Calculated properties

Ta2W2Se7Te [Cm]
functional: DFT-LDA
remark: doubtful
density of states within about 0.4 eV of the Fermi energy: 0.458 states/eV per atom

romarchite (SnO), neutral vacancy on the O sublattice, under -0.75% of biaxial strain in the (001) plane, 32-atom cell, O-rich
functional: PBE+D3(BJ)
ΔE_f: 3.82 eV

high-pressure cubic PdF2 (001), 7.9 Å film
functional: DFT (PBEsol)
remark: doubtful: the cells may differ in a second way, such as a distortion that only some of them made, so their differences needn't come from the stated change
IP: 6.49 eV

trigonal Te (0001) [P3121], 8.0 Å film
functional: DFT (PBEsol)
separation of the film's two opposite outermost atomic planes: 5.565 Å

In5N2P3 (100) [Imm2], 7.8 Å film
functional: DFT (PBE)
calculated VBM–CBM gap: 0.89 eV

fluorite-type CoSi2 (111), 18.3 Å film
functional: DFT-LDA
mean nearest-neighbor separation: 2.280 Å
separation of the film's two opposite outermost atomic planes: 16.59 Å
minimum nearest-neighbour distance: 2.258 Å

Al2GaNAs2 (100) [Imm2], 7.6 Å film
functional: r²SCAN+D3(BJ)
electron affinity (EA): 3.74 eV

CsCl-type RuSi (110), 4.2 Å film
functional: PET-OMat-S (machine-learned potential)
γ_surf: 1.76 J/m²

CuAl2-type NiTa2 [I4/mcm], substitutional Zn on the Ni site, 1 in 8
functional: AM05
remark: doubtful: it includes the strain energy of another functional's geometry
energy of substitution: 1.00 eV

AlLiO2 (001) [P41212], 4.7 Å film
functional: PW91
remark: doubtful: it includes the strain energy of another functional's geometry
γ_surf: 1.61 J/m²

TiZrN2 [P-6m2]
functional: DFT (PBEsol)
formation enthalpy: -2.04 eV/atom

TaBaO3 [Pm-3m]
functional: DFT (PBEsol)
atomic volume: 13.5 Å³ per atom

Th2CoAu3 [P-6m2]
functional: r2SCAN meta-GGA
density of states within about 0.4 eV of the Fermi energy: 0.845 states/eV per atom
spin polarization ratio near the Fermi energy: -25.94 %
maximum site-projected spin moment: 1.820 Bohr magnetons

FeSe (11-20) [P63/mmc], 3.7 Å film
functional: DFT (PBEsol)
γ_surf: 0.40 J/m²

HgPbO3 [R-3c], N substituting for O, 16.7% N
functional: DFT (PBEsol)
net magnetic moment of the simulation cell (spin only): 1.01 Bohr magnetons
maximum site-projected spin moment: 0.613 Bohr magnetons

PbSi4C5 [R3m], neutral Si vacancy (site 4 of 4), 30-atom cell
functional: DFT (PBE)
average nearest-neighbor outward relaxation at the defect site: 0.273 Å
maximum host-atom displacement: 0.315 Å

AlIn2Sb3 (11-20) [P3m1], 9.1 Å film
functional: DFT-LDA
calculated VBM–CBM gap: 0.86 eV

InAlO3 (10-10) [P63/mmc], 8.5 Å film
functional: r2SCAN meta-GGA
IP: 5.87 eV

TiHfN [Cmmm], neutral Ti on the Hf site, 24-atom cell
functional: MS2
density of states within about 0.4 eV of the Fermi energy: 0.482 states/eV per atom

InGaSe3 [R3m]
functional: DFT-LDA
remark: doubtful: it includes the strain energy of another functional's geometry
formation enthalpy: -0.52 eV/atom

SnPtSe [P213]
functional: PET-OMat-S (machine-learned potential)
formation enthalpy: -0.55 eV/atom

ScInAl2N4 [Imma], (110) surface, 6.5 Å film
functional: DFT (PBEsol)
IP: 4.34 eV

β-GaN (110), 9.5 Å film
functional: DFT (PBE)
IP: 5.81 eV
expt.: GaN (P63mc): ionisation energy = 7.5 eV (p-type; sum of electron affinity and band gap)

zinc-blende CdTe [F-43m]
functional: PET-MAD-S 1.6 (machine-learned potential)
bulk modulus K: 37 GPa
expt.: bulk modulus = 42.4 GPa (zincblende)